Computed values

With r2SCAN+rVV10, we obtain for the band of the bend of CH bonded to two C and Hf (mixed with the rock of CH3 bonded to N; the 2nd highest in wavenumber of 6 such; one mode per cell) at the reacting site after the step Si-H* + HfCp(NMe2)3 → Si-Hf(C5H5)(NMe2)2* + HNMe2 on (2×1)-reconstructed Si(100) surface with each dimer atom capped by a single H (supercell cross-section 1.2 nm²) (remark: not checked against measurements; this method's intensities are noisy on Si and Ge, and weak ones by twofold or more; the product may have lower forms) an infrared intensity I⊥ (per cell, field perpendicular to the surface plane) of 0.0 km/mol.
With rev-vdW-DF2, we obtain for the band of the scissor of SiH2 bonded to two O (one mode per cell) at the reacting site after the step O-SiH2I* + H2O → O-SiH2(OH)* + HI (earlier: SiH2I2 binds at O-H and loses I as HI) on α-cristobalite SiO₂(101) slab bearing 4.9 single silanols (≡Si-OH) per square nanometer of surface (supercell cross-section 1.6 nm²) (remark: not checked against measurements; the product may have lower forms) an infrared intensity I⊥ (per cell, field perpendicular to the surface plane) of 84 km/mol.